Simulation summary

* FeCoB [Fmmm], (111) face, Co termination above B: r²SCAN local magnetic moment of the topmost Co atoms 1.66 Bohr magnetons, local magnetic moment of the topmost Fe atoms 2.72 Bohr magnetons
* CuTi(PO4)2 [P21/m], (011) face, a half-occupied layer of O termination above Cu, a half-occupied layer of O and P: r²SCAN local magnetic moment of the topmost Cu atoms 0.65 Bohr magnetons
* TaWO4 [Cmmm], (111) face, 2 O termination above TaW: r2SCAN+U local magnetic moment of the topmost W atoms 1.33 Bohr magnetons
* FeCoSn4 [I422], (100) face, 2 Sn termination above FeCo: r²SCAN local magnetic moment of the topmost Co atoms 0.97 Bohr magnetons, local magnetic moment of the topmost Fe atoms 2.65 Bohr magnetons